hexagonal MgSb₂Se₂S₂ (space group P6₃mc, No. 186) was studied in r²SCAN+rVV10, where its static dielectric constant ε_0 equals 62.5. Rb2Sn4TeI8 (space group I4/m) was studied in HSEsol, where its static dielectric constant ε_0 equals 18.0. triclinic HgTi₂O₅ (space group P1̄, No. 2) was studied in r²SCANh, where its static dielectric constant ε_0 equals 9.6. triclinic Li₅Nb₅WO₁₈ (space group P1, No. 1) was studied in r²SCANh, where its static dielectric constant ε_0 equals 20.3. monoclinic gadolinium oxide (space group C2/m, No. 12) was studied in r²SCAN, with HSE06's ε∞, where its static dielectric constant ε_0 equals 24.6. When Gd2O3 (bixbyite, Ia-3) is measured, the static permittivity is 11. Within B3LYP, orthorhombic Li₂Ti₃Pd₂AuAl₃ (space group Imm2, No. 44) is found to have a static dielectric constant ε_0 of 31.1. Within HSE06, tetragonal Zr₂TiO₆ (space group P4₂/mnm, No. 136) is found to have a static dielectric constant ε_0 of 72.1. Within r²SCAN+U, orthorhombic vanadium dioxyfluoride (space group Cmc2₁, No. 36) is found to have a static dielectric constant ε_0 of 27.3.